Computed values

Q: What does r2SCAN+rVV10 give for bilayer α-In2Se3 (tetrahedral sides facing each other) sliding from AcBbA BcCaB to AcBbA CaAbC stacking (sites lettered from the bottom, anions in capitals) (remark: not checked against measurements; a layer's own planes slip at some shifts, so it may keep its form only by symmetry; a change to the β form may be easier than sliding)?
A: The sliding barrier is 19.93 meV per unit cell and the sliding barrier per area is 1.419 meV/Å².